Calculations on the Ca-Au-Zn-Sn compound CaAuZn2Sn (I4mm, #107) with rMS-RPBEl yield a N(E) within ~0.2 eV of EF of 0.409 states/eV per atom.
With SCAN+rVV10, we obtain for the nickel germanide NiGe (P4/nmm, #129) (-3% biaxial strain in the (110) plane) a N(E) within ~0.2 eV of EF of 0.295 states/eV per atom, an average Fermi velocity of 6.124 10⁵ m/s, an E(ε) − E(0) of 31.54 meV atom⁻¹ and an avg. in-plane stress (+ = tension) of -14.57 GPa.
With HSEsol, we obtain for Ge2Sn7C (R3m, #160) a N(E) within ~0.2 eV of EF of 0.109 states/eV per atom.
Calculations on the calcium gold copper silicide CaAuCuSi2 (I-4m2, #119) with LDA yield a N(E) within ~0.2 eV of EF of 0.278 states/eV per atom.
With LAK, we obtain for W3Mo5 (P4mm) (remark: doubtful) a N(E) within ~0.2 eV of EF of 0.423 states/eV per atom.
Calculations on the scandium oxide Sc6O (P-31m, #162) (at 1 GPa) with r2SCAN yield a N(E) within ~0.2 eV of EF of 1.419 states/eV per atom.
With HSE06, we obtain for the Hf-Au-Zn compound HfAuZn2 (F-43m, #216) a N(E) within ~0.2 eV of EF of 0.316 states/eV per atom and an average Fermi velocity of 7.415 10⁵ m/s.
Calculations on the Ti-Sn compound Ti3Sn (Pm-3m, #221) with r2SCAN yield a N(E) within ~0.2 eV of EF of 1.216 states/eV per atom and an average Fermi velocity of 1.895 10⁵ m/s.
Calculations on the Au-Ag-In-Sn compound AuAgIn3Sn (Pmm2, #25) (at 3 GPa) with LDA yield a N(E) within ~0.2 eV of EF of 0.361 states/eV per atom.
Calculations on HfTiCN (Pmn2_1, #31) with r2SCAN+D3(BJ) yield a N(E) within ~0.2 eV of EF of 0.268 states/eV per atom.
Calculations on the Ba-Mg-Au-Al compound BaMgAu2Al2 (P-3m1, #164) with r2SCAN yield a N(E) within ~0.2 eV of EF of 0.392 states/eV per atom, an unscreened plasma energy averaged over polarisation directions of 5.008 eV, an ab-plane unscreened plasma frequency of 6.088 eV, a ρ0λ averaged over transport directions of 16.85 10⁻¹⁶ Ω m² and a basal-plane ρλ of 11.47 10⁻¹⁶ Ω m².
With LDA, we obtain for the Au-Cd compound AuCd (Pnma, #62) a N(E) within ~0.2 eV of EF of 0.274 states/eV per atom.
Calculations on the Ru-Al compound Ru3Al5 (Cmm2, #35) with HSE06 yield a N(E) within ~0.2 eV of EF of 0.188 states/eV per atom.
Calculations on AuInSn (F-43m) with WC yield a N(E) within ~0.2 eV of EF of 0.352 states/eV per atom and an average Fermi velocity of 10.84 10⁵ m/s.
With PBEsol, we obtain for the La-Ir-Co compound LaIrCo2 (C2/m, #12) (remark: doubtful: it relaxed to a cell whose proportions differ from the given one's by over 8%) a N(E) within ~0.2 eV of EF of 1.009 states/eV per atom, an average Fermi velocity of 2.290 10⁵ m/s, a spin polarisation of the electronic states near the Fermi level of -67.27 %, an isotropic shear modulus μ (Hill approximation) of 49.52 GPa, an isotropic Young's modulus in the Voigt–Reuss–Hill (VRH) scheme of 131.7 GPa and a single-crystal elastic constant C11 of 311.9 GPa.
Calculations on CoPt2Pd (P4/mmm) with r2SCAN yield a N(E) within ~0.2 eV of EF of 0.816 states/eV per atom, an average Fermi velocity of 4.879 10⁵ m/s, a spin polarisation of the electronic states near the Fermi level of -46.63 % and a highest spin magnetic moment among all atomic sites of 2.247 μ_B.